Crystal  Symmetry  Functional  Remark  Result
La6CuIn2  P-62m  r2SCAN  -  net magnetic moment μ 0.00 μB per atom
RbPuSn2F8  No. 10  r2SCAN+rVV10  -  E_above_hull 81 meV atom⁻¹; energy of cohesion 4.63 eV per atom; density 5.79 g/cm³; heat of formation with spin-orbit effects included -3.064 eV per atom
TlCuMnTe2  No. 119  r2SCAN+rVV10  -  DOS-weighted average of E − E_VBM over occupied Mn 3d states -3.08 eV; per-atom electron population of the occupied Te(5s) states 1.8; DOS-weighted average of E − E_VBM over occupied Te 5s states -11.49 eV; per-atom electron population of the occupied Te(5p) states 4.7; DOS-weighted average of E − E_VBM over occupied Te 5p states -2.94 eV
YFeCoSi2  No. 119  r2SCAN  metallic, and in good metals electrons carry most of the heat  B/G 1.18; longitudinal sound velocity 6.66 km s⁻¹; speed of sound (transverse waves) 4.20 km s⁻¹; average sound velocity 4.63 km s⁻¹; Θ_D 563 K; glass limit of κ_lat 1.4 W/m·K
garnet-type Mn3Fe2Ge3O12  -  r2SCAN+U  -  average net Bader charge per Mn atom 1.59 e; average net Bader charge per Fe atom 1.99 e; average net Bader charge per Ge atom 2.42 e; average net Bader charge per O atom -1.34 e
Cs6Ag2O  No. 186  r2SCAN  -  maximum ρλ over the transport axes 81.9 ×10⁻¹⁶ Ω m²
NaAgAl2S4  No. 121  r2SCAN  -  NN Al–S separation 2.27 Å; NN Ag–S separation 2.59 Å; NN Na–S separation 2.66 Å
Y2Ir3ZnGa4  No. 115  r2SCAN  -  enthalpy of formation -0.71 eV per atom